Crystal; System; Method; Remark; Mo 3d5/2 core-level binding energy relative to EF (calibrated against one experimental peak) [eV]; Mo 3d5/2 BE shift from the substrate signal [eV]
pristine Mo(110); "surface Mo atom (bonded to 10 Mo, and to N and Ta of the adsorbate; 0.2 Å above the adsorbate-free surface's top heavy atom) beside reacted Ta(NMe2)5 (split into C8H24N4Ta (on Mo) and C2H6N (on Mo)), at a coverage of 0.89/nm²"; RPBE ΔSCF on r2SCAN+rVV10 geometries; "its lab check passed, but had no case like this; other products may be lower"; 227.85; -0.05